CoFe$_{5}$Ge$_{6}$ (space group P2/m) by r²SCAN => magnetic moment 0.00 Bohr magnetons per atom
(01$\bar{1}$8)-oriented La$_{4}$Si$_{2}$TeS surface (space group R$\bar{3}$m) by r²SCAN+rVV10 => electron work function 3.55 eV